Calculated properties

Formula & System & Theory & Remark & Segregation energy relative to a substitutional site in bulk Mo (negative = favorable segregation) [eV] \\
\hline
Re solute atom at the [1$\bar{1}$0]-axis Σ3 symmetric tilt CSL boundary on the (112) plane of bcc Mo & Mo-site substitution, d = 1.4 Å from the GB plane, GB area per solute 0.73 nm² & DFT (r2SCAN) & this method missed its lab check & -0.15 \\